compound	space group	theory	result
Ag2MgGeTe4	I-42m	HSE06+D3	magnetization M 0.00 Bohr magnetons per atom
orthorhombic ordered CdSe0.75S0.25	Pmn21, #31	r2SCAN+rVV10	formation energy -0.74 eV atom⁻¹